First-principles data

r2SCAN meta-GGA predicts that AlB2N3 (space group Imm2) (-0.5% uniaxial strain along [010]) has an energy relative to the unstrained cell of 0.386 meV/atom and a uniaxial stress, positive in tension of -3.049 GPa. HSE06 hybrid DFT predicts that tetragonal Hf1 In6 Sc4 Ti1 (space group I4/mmm) (+2.25% (001) biaxial strain) (remark: doubtful) has an energy relative to the unstrained cell of 9.917 meV/atom and a mean in-plane stress, positive in tension of 2.988 GPa. Hartree-Fock gives monoclinic Ag2 Cd1 Ge1 Se1 Te3 (space group Cm) (under uniaxial strain of -1% in the [100] direction) an energy relative to the unstrained cell of 0.483 meV/atom and a uniaxial stress, positive in tension of -0.464 GPa. PET-MAD-S 1.6 (machine-learned potential) gives LaPdZnGe2 (space group I-4m2) (-2% biaxial strain in the (110) plane) an energy relative to the unstrained cell of 6.961 meV/atom and a mean in-plane stress, positive in tension of -2.944 GPa. r²SCAN+SOC predicts that rhombohedral Ga1 In2 N5 Y2 (space group R-3m) (ε_biax = -2.25% in the (10-10) plane, all other strains zero) has an energy relative to the unstrained cell of 18.24 meV/atom and a mean in-plane stress, positive in tension of -10.78 GPa. rigid-ion Morse (force field) predicts that cubic Cu2 O1 (space group Pn-3m) (+2% (110) biaxial strain) has an energy relative to the unstrained cell of 2.440 meV/atom and a mean in-plane stress, positive in tension of 1.574 GPa. PET-OMAD-S+D3(BJ) (machine-learned potential) predicts that 3R-WSe2 (-0.5% (0001) biaxial strain) has an energy relative to the unstrained cell of 0.844 meV/atom and a mean in-plane stress, positive in tension of -1.390 GPa. r²SCAN+D3(BJ)-ATM gives cubic double perovskite Sr2AlNbO6 (under uniaxial strain of -0.8% in the [110] direction) an energy relative to the unstrained cell of 0.718 meV/atom and a uniaxial stress, positive in tension of -2.460 GPa. PET-OMat-S (machine-learned potential) predicts that rhombohedral NaH3N3C3O3Cl (space group R3m) (ε_biax = -2.25% in the (0001) plane, all other strains zero) has an energy relative to the unstrained cell of 3.148 meV/atom and a mean in-plane stress, positive in tension of -1.593 GPa. r²SCAN+D3(BJ)-ATM predicts that tetragonal Hg1 Sb4 Sn2 Zn1 (space group I-4) (+3% [110]/[001] shear strain) has an energy relative to the unstrained cell of 2.723 meV/atom and a shear stress of 0.909 GPa. DFT (PBEsol) predicts that Ag2AlAsS4 (space group P1) (+0.8% biaxial strain in the (001) plane) has an energy relative to the unstrained cell of 0.411 meV/atom and a mean in-plane stress, positive in tension of 0.388 GPa. DFT (PBEsol) predicts that B2PAs (space group P-4m2) (+1.5% biaxial strain in the (100) plane) has an energy relative to the unstrained cell of 6.812 meV/atom and a mean in-plane stress, positive in tension of 5.676 GPa. DFT (PBEsol) predicts that rhombohedral Li1 Nb1 O6 Sc2 (space group R3) (+3% (0001) biaxial strain) has an energy relative to the unstrained cell of 19.05 meV/atom and a mean in-plane stress, positive in tension of 8.643 GPa. HSE06 hybrid DFT predicts that cubic In1 Ir1 Zn1 Zr1 (space group F-43m) (under uniaxial strain of +1% in the [110] direction) has an energy relative to the unstrained cell of 0.266 meV/atom and a uniaxial stress, positive in tension of 0.534 GPa. DFT (PBEsol) gives orthorhombic ordered BaS0.2Se0.8 (space group Immm) (under uniaxial strain of +2.4% in the [010] direction) an energy relative to the unstrained cell of 5.055 meV/atom and a uniaxial stress, positive in tension of 1.867 GPa. DFT (PBEsol) gives trirutile-type MgTa2O6 (-1.5% (001) biaxial strain) an energy relative to the unstrained cell of 5.537 meV/atom and a mean in-plane stress, positive in tension of -5.270 GPa.